[r2SCAN+rVV10] 1T-hafnium disulphide (#164), gold at an interstitial site (Au_{i}): QTAIM charge of the Au atom with the defect in the +3 charge state = 0.51 e, QTAIM charge of the Au atom with the defect in the +2 charge state = 0.43 e, QTAIM charge of the Au atom with the defect in the +1 charge state = 0.31 e